(101) tetragonal SnBe2SiP4 surface (space group I-4), P-terminated, with Be and P beneath
functional: r2SCAN
work function: 5.45 eV

Y3.833In2.167WO12 (space group R-3), randomly mixed alloy
functional: HSE06
calculated band gap with spin-orbit coupling: 4.45 eV

(0001) rhombohedral Bi2Ba3Te2S4 surface (space group R-3m), Te-terminated, with Bi beneath, from the bulk band edges
functional: HSE06
electron affinity: 4.51 eV

rhombohedral Ge4Te3Se (space group R3m), neutral tellurium vacancy, tellurium chemical potential at its upper limit
functional: r2SCAN+rVV10
change of net moment: 0.0 μB

rhombohedral Ga4CdP4S (space group R3m), gallium on the cadmium site, optimal growth conditions for forming the defect
functional: r2SCAN with HSE06 band edges
remark: further charges may be stable
formation energy with Fermi level in mid gap: 0.26 eV

(10-14) rhombohedral NiZnO2 surface (space group R-3m), NiZnO2-terminated, with NiZnO2 beneath
functional: r2SCAN+U
surface energy: 0.98 J/m2

(10-1) monoclinic Bi2Sr6PN surface (space group P2_1/c), Sr-terminated, with Sr and Sr beneath
functional: r2SCAN+rVV10
empty surface states below conduction bottom: 0.25 eV
tensile surface stress averaged over directions: 0.6 N/m

(101) tetragonal BeHgTe2 surface (space group I-42d), terminated by half a layer of Te, with Hg beneath, from the bulk band edges
functional: HSE06
ionization energy: 5.81 eV

MgZn2Te3 (space group Cc), Al on Zn's site, site 4a at 0.0 0.42 -0.0
functional: DD-RSH-CAM
transition level above valence band (+1/-1): 2.57 eV
transition level below conduction band (+1/-1): 0.56 eV

(100) orthorhombic Zn2CdMg2Se5 surface (space group Imm2), Zn2CdMg2Se5-terminated, with Zn2CdMg2Se5 beneath
functional: r2SCAN+rVV10
surface energy: 0.56 J/m2

Cu2Cr3GeS8 (space group R-3m), (0001) surface, ending in half a plane of Ge over Cu
functional: r2SCAN
work function: 5.44 eV

Gd2Ti1.75Sn0.25O7 (space group Fd-3m), randomly mixed alloy
functional: r2SCAN
mean nearest neighbour distances (Ti–O): 1.97 Å
mean nearest neighbour distances (Sn–O): 2.05 Å

Ge5Si11 (space group P1), (001) surface, ending in Si over Ge, Si and Ge, from the bulk band edges
functional: HSE06
ionization energy: 4.99 eV

CuInSeS (space group I212121), (110) surface, ending in S over CuIn, from the bulk band edges
functional: HSE06
electron affinity: 4.70 eV

tetragonal BiLa2O2 (space group I4/mmm), dilute Al dopant
functional: r2SCAN
remark: it replaces La; with a chemical potential of -3.55 eV for the replaced atom
heat of solution from its element: -0.68 eV

Ge, interstitial chromium (Cr_i) diffusion, diamond-cubic, charge state +1, unpaired electrons: 5
functional: r2SCAN
migration barrier (in all three dimensions): 0.41 eV

trigonal Nb2MgBa3O9 (space group P-3m1), niobium on the magnesium site
functional: HSE06
transition level above valence band (+3/+2): 3.67 eV
transition level below conduction band (+3/+2): 0.60 eV
transition level above valence band (+2/0): 3.80 eV
transition level below conduction band (+2/0): 0.47 eV

zircon-type ScAsO4, substitutional molybdenum impurity at the arsenic site, optimal growth conditions for forming the defect
functional: r2SCAN with HSE06 band edges
formation energy with Fermi level at valence band top (charge +1): -2.73 eV
formation energy with Fermi level at valence band top (charge 0): 1.53 eV
formation energy with Fermi level at valence band top (charge -2): 11.55 eV
formation energy with Fermi level at valence band top (charge -3): 16.96 eV

trigonal Nb3TeI7 (space group P3m1), substitutional fluorine impurity at the iodine site, Wyck. 3d, x/a = 0.83, y/b = 0.17, z/c = 0.74
functional: r2SCAN+rVV10 with HSE06 band edges
emission width at 300 K (electron capture at charge +1): 0.26 eV

Dy3CuGeS7 (space group P63), (10-10) surface, ending in S over S and Dy, from the bulk band edges
functional: r2SCAN
remark: 4f levels left out
ionization energy: 5.82 eV

(001) tetragonal Sn2Ni2Sr surface (space group P4/nmm), terminated by half a layer of Sr, with Sn beneath and, on the other side, terminated by half a layer of Sr, with Ni beneath
functional: r2SCAN
mean surface energy: 1.06 J/m²
mean tensile surface stress averaged over directions: -0.1 N/m

(101) tetragonal AlCu2BSe4 surface (space group I-4), Cu-terminated, with Se beneath, from the bulk band edges
functional: HSE06
electron affinity: 2.99 eV

tetragonal Cd4MgTe5 (space group I-4m2), substitutional fluorine impurity at the tellurium site, Wyck. 4f, x/a = 0, y/b = 0.5, z/c = 0.05
functional: r2SCAN+rVV10 with HSE06 band edges
transition level above valence band (+1/-1): 1.34 eV
transition level below conduction band (+1/-1): 0.52 eV

Sc2Te1.125S1.875 (space group Fddd), randomly mixed alloy
functional: r2SCAN+rVV10
mixing energy: 50.9 meV/atom
interaction parameter: 0.362 eV per shared site
density: 4.03 g/cm³
volume above Vegard's law: 0.6 %

(001) hexagonal tungsten bronze-type AlF3 surface, terminated by half a layer of F, with F and Al beneath, from the bulk band edges
functional: r2SCAN
electron affinity: 3.17 eV

BaCaMnTe3 (space group Cmcm), (130) surface, ending in Mn over Ba, from the bulk band edges
functional: r2SCAN+rVV10
ionization energy: 4.49 eV

(100) cubic GaTaCo2 surface (space group Fm-3m), TaGa-terminated, with 2 Co beneath
functional: r2SCAN
work function: 4.15 eV

(10-14) rhombohedral Fe2S3O12 surface (space group R-3), O-terminated, with Fe2O3 beneath
functional: r2SCAN+U
surface energy: 0.60 J/m2

(11-20) trigonal Hg4MgS5 surface (space group P3m1), Hg4MgS5-terminated, with Hg4MgS5 beneath
functional: r2SCAN+rVV10
outer atoms move out from slab middle (Mg): -0.79 Å

Fe5(PO4)4 (space group P-1), (01-1) surface, ending in FeO over O
functional: r2SCAN+U
outer atoms move out from slab middle (O): 0.13 Å
outer atoms move out from slab middle (Fe): -0.46 Å

normal spinel TiMg2O4 (space group Fd-3m), substitutional fluorine impurity at the oxygen site
functional: r2SCAN with HSE06 band edges
emission width at 300 K (hole capture at charge 0): 0.75 eV

Ca2V2O7 (space group C2/m), (010) surface, ending in Ca over 2 O
functional: r2SCAN
outer atoms move out from slab middle (Ca): -0.25 Å